With GGA-PBEsol, we obtain for the (110) surface of NbWMo2 (space group F-43m) (4.5 Å film) an electronic density of states near the Fermi level (within about 0.2 eV) of 1.057 states/eV per atom.

Calculations on InAl7P2As6 (space group R3m) with HSE yield a computed width of the largest electronic gap close to EF of 2.044 eV and a computed E_gap (HOMO-LUMO) of 2.044 eV.

Calculations on a neutral He interstitial in Y2HfP3 (space group P-3m1) (24-atom cell) with r²SCAN yield a greatest distance moved by any host atom of 0.087 Å.

With OFR2, we obtain for In5AlAs6 (space group P-1) an electronic density of states near the Fermi level (within about 0.4 eV) of 0.492 states/eV per atom.

Calculations on a sheet of TeAsCl (space group P63mc) (2 layers) with r²SCAN+rVV10 (remark: doubtful) yield a conduction band minimum below the vacuum level of 6.82 eV.

With GGA-PBEsol, we obtain for Hg replacing Cd (Hg_{Cd}) in wurtz-stannite Li2CdGeO4 (substitution level 1/4) an optical absorption threshold at 10 per micron of 3.194 eV, a R at 589 nm of 13.33 %, an index of refraction at 589 nm of 2.150, an optical extinction coefficient at a wavelength of 589 nm of 0.011, an index of refraction at 193 nm of 1.970 and an optical extinction coefficient at a wavelength of 193 nm of 0.497.

With r²SCAN, we obtain for a neutral Se-on-Mg antisite in MgSe2 (space group R-3m) (24-atom cell) (remark: doubtful: the cell's symmetry or starting geometry may have kept it from a lower structure) an avg. 1NN radial relaxation around the defect (+ outward, − inward) of 0.087 Å and a greatest distance moved by any host atom of 0.091 Å.

With SevenNet-l3i5 (machine-learned potential), we obtain for the (001) face of Sr2TcO4 (space group No. 139) (film 12.8 angstroms in thickness) an E_surf of 0.62 J/m².

With rVV10, we obtain for a nanosheet of CrS2 (space group No. 160) (3-layer-thick film) an electron effective mass m* of 0.92 m₀.

With r²SCAN, we obtain for a neutral N vacancy (site 4 of 4) in Sc2InN3 (space group Pmmm) (48-atom cell, from the pure elements) an energy of formation of 4.37 eV.

With PET-MAD-S 1.6 (machine-learned potential), we obtain for PbSnPo2 (space group R-3m) a G_VRH of 11.42 GPa, a Young's modulus E in the Hill approximation of 31.22 GPa, an elastic tensor component C11 of 55.93 GPa, an elastic tensor component C12 of 22.72 GPa, an elastic tensor component C13 of 37.71 GPa and an elastic tensor component C33 of 42.32 GPa.

With GGA-PBEsol, we obtain for a neutral vacant Ca site (Va_{Ca}) (14-fold site) in Ca3PdAg2 (space group No. 123) (supercell size: 24 atoms, reference: pure elements) (remark: doubtful) an energy of formation of 1.52 eV.

Calculations on the (010) surface of Hf2ZrCoCu2Al3 (space group Amm2) (22.3 Å film) with GGA-PBEsol yield an electronic density of states near the Fermi level (within about 0.2 eV) of 0.728 states/eV per atom.

With r²SCAN, we obtain for Mg2Hf2SbAs (space group No. 63) a ΔEf of -0.54 eV atom⁻¹.

Calculations on the (11-20) face of RbLaSe2 (space group No. 166) (film 17.6 angstroms in thickness) with GGA-PBEsol yield an E_surf of 0.58 J/m².

Calculations on Sc6S5 (space group No. 12) with HSEsol+SOC yield an electronic density of states near the Fermi level (within about 0.4 eV) of 0.384 states/eV per atom.